DFT results

GGA-PBEsol run on otherwise H-covered Si(110), band of the bend of SiH bonded to two Cl and Ge (the lower in wavenumber of 2 such; one mode per cell) at the reacting site after the step SiHCl3(g) → SiHCl2* + Cl* (at two bonded surface atoms (bare Ge and bare Ge)), 1.3 nm² cell (remark: not checked against measurements; the product may have lower forms; rough, from few k-points) finished: infrared band strength per cell, summed over the two in-plane axes = 99 km/mol